Calculated properties

At the r2SCAN+rVV10 level, Ag [C2/m, monoclinic] (treated as non-magnetic) shows a crystal density of 9.77 g/cm³, a cohesive energy E_c of 3.09 eV/atom and a Fermi-level density of states of 0.249 per eV per atom. When Ag (Fm-3m) is measured, the density is 10490 kg/m³, or 10.49 g/cm³ (>99% pure). When Ag (fcc) is measured, the cohesive energy is 2.96 eV per atom (heat of atomization).
At the r2SCAN level, the (001) surface of MgRhIr2AlGe [Pnma] (remark: on (001), O next to Mg, H to Ir) shows a kinetic barrier to dissociation of surface-bound H2O with the r2SCAN meta-GGA of 0.65 eV and a transition-state (TS) energy for H2O splitting at the r2SCAN level of -0.12 eV.